B19 AuCd (space group Pmma), (111) top surface, current in that plane and perpendicular to [1-10], single crystal with fully diffuse surfaces / r²SCAN + a Boltzmann size-effect model (remark: not checked against measurements; its bulk resistivity comes from a calculation that missed its lab check) / electrical resistivity at T = 295 K for a square cross-section interconnect line with 5 nm width: 25.4 uOhm cm / electrical resistivity at T = 295 K for a square cross-section interconnect line with 10 nm width: 17.0 uOhm cm / electrical resistivity at T = 295 K for a square cross-section interconnect line with 20 nm width: 12.5 uOhm cm
the aqueous cleavage of the Si-O bond of SiF3-OSiF3 (a cluster model of SiO2) by OH⁻, 3 further explicit waters, etchant at 1 mol/L, associative path / PBE0-D3(BJ)/SMD//B3LYP-D4 (remark: this method missed its lab check; the change with temperature is unreliable) / log10(k_Eyring/s⁻¹) per bond at 80 °C with 1 mol/L etchant: 4.2
NH3 adsorbed on hydroxylated monoclinic ZrO2(-111) with 4.5 × 10¹⁴ bridging OH per cm², adsorbed without dissociation, 0.75/nm² / r²SCAN+rVV10 (remark: a bond of the surface opens) / shortest bond length between an N atom of the adsorbate and an Zr atom of the surface: 2.40 Å / shortest hydrogen bond donated by the adsorbate's N-H group, H···O distance: 1.98 Å / largest change in d(N–H) from the free to the adsorbed molecule: 0.013 Å
oxygen vacancy in amorphous In–Ga–Zn–O (In:Ga:Zn = 1:1:2), model 6 (162 atoms/cell) / HISS (remark: a learned potential made the glass; not checked against measurements) / minimax barrier for long-range diffusion starting at the lowest-energy site, charge state +2: 1.37 eV
reaction in which HO2⁻ in water oxidizes the silicon–silicon bond of the Si model cluster SiH2(OH)-SiH2F, stepwise oxidative pathway, 1 M etchant, 3 added explicit waters / ωB97M-V/C-PCM//B3LYP-D4 (remark: this method missed its lab check) / effective activation Gibbs energy at 25 °C (maximum rise above the lowest preceding minimum, reactants included): 27.0 kJ mol⁻¹ / log10(k_Eyring/s⁻¹) per bond at 25 °C with 1 mol/L etchant: 8.1
epitaxial Pt film lattice-matched in plane to the bare TiN(100) substrate / r²SCAN+rVV10 / epitaxial strain vs. relaxed fcc (100) of the film material (tension > 0): 7.6 % / in-plane misfit strain with respect to bcc (100) of the same atomic volume (positive in tension): -4.1 %
an extra Al atom in amorphous HfO2, charge +3, Fermi level at mid-gap, mean over cells' lowest sites / DD-PBE0 on r²SCAN geometries (remark: not checked against measurements; a learned potential made the glass; the glass settled further in some cells) / solution energy referenced to the isolated Al atom: -7.12 eV
F_i defect in amorphous In-Ga-Zn oxide, cation ratio In:Ga:Zn = 3:2:1, site occupied as fluoride at defect charge -1, F bound 2.07 Å from In and 2.11 Å from Zn, electron chemical potential at the CBM, ½F2 reference state / HSE06 (remark: a learned potential made the glass; not checked against measurements; one site in one model) / E_f (q = -1): -2.98 eV
amorphous GaZnO_x (Ga/Zn = 1/2), Zn atom (bonded to 4 O; 2.93 Å from the defect) at an O vacancy (charge 0; the missing O was bonded to 2 Ga and 1 Zn; nearest metals Ga at 1.6 Å, Ga at 1.6 Å, Zn at 2.9 Å, Zn at 3.4 Å and Zn at 3.4 Å) / HSE06 on r²SCAN geometries (remark: such values missed their lab check; a learned potential made the glass; includes a lasting rearrangement of the glass) / zinc-67 quadrupolar coupling C_Q: 11.0 MHz
CHNH2* dissociation to CHNH* + H* on the CoSi(100) surface exposing both Co and Si / RPBE//rev-vdW-DF2 / activation barrier relative to the adsorbed reactant: 1.16 eV
clean Cu2O(111) surface, ordered monolayer of the phosphonic acid C11H25O4P (R-PO(OH)2 → RPO3H* + H*, R = 11-hydroxyundecyl, H* on a surface anion) / optB88-vdW on rev-vdW-DF2 geometries (remark: this kind of calculation missed its lab check; a non-stoichiometric surface may be more stable; at one density or more, not every molecule is bonded to the surface; at one density or more, protons moved, so the layer isn't quite the equation's product; at one density or more, includes a rearrangement of the surface) / most favorable packing density by energy per molecule (3.23 or 4.84): 3.23 molecules/nm²
clean RuAl(110), C atom (bonded to 2 H, N and C; one of 2 alike) of intact adsorbed HNEt2, areal coverage of 1.00 per square nanometer / r²SCAN ΔSCF on r²SCAN+rVV10 geometries (remark: its lab check passed, but had no case like this; the hole is probably overscreened in this small cell) / C 1s core-electron binding energy (CEBE) from EF on a scale anchored to one measured line: 286.22 eV
reaction TaH3(Cp)* → TaH3* + (Cp)* on Si-terminated TaSi2(10-12) / r²SCAN+rVV10//rev-vdW-DF2 (remark: the same calculation in rev-vdW-DF2 missed its lab check; the surface itself rearranges; a much lower path may exist; DFT didn't follow the whole path) / activation barrier relative to the adsorbed reactant: 2.82 eV
gaseous ZrS⁺, doublet, cation of: zirconium monosulfide / ωB97X-D3(BJ) / Zr–S distance: 2.126 Å
amorphous Al2O3 with 7.2 OH per nm², reaction [C6H5N]H* + MoO2Br2 → [C6H5N]MoO2Br* + HBr at a full inhibitor layer of aniline (bound by aniline + OH* → C6H6N* + H2O; 4.5 per nm²), less one molecule per cell,, 1.11 nm² cell / r²SCAN+rVV10 (remark: one patch of a glass that a learned potential made; the slab has a lower form) / Bader charge of the reacting N atom at the transition state: -1.47 e / Bader charge of the reacting H atom at the transition state: 0.30 e / Bader charge of the reacting Mo atom at the transition state: 2.41 e / Bader charge of the reacting Br atom at the transition state: -0.42 e
amorphous InGaO_x (In/Ga = 3/1), O atom (bonded to 3 In; 3.38 Å from the defect) at an O vacancy (charge +2; the missing O was bonded to 4 In; nearest metals In at 2.4 Å, In at 2.5 Å, In at 2.6 Å, In at 3.1 Å and In at 3.2 Å) / r2SCAN (remark: such values missed their lab check; a learned potential made the glass; includes a lasting rearrangement of the glass) / ¹⁷O C_Q: 5.17 MHz / electric-field-gradient (EFG) asymmetry η: 0.47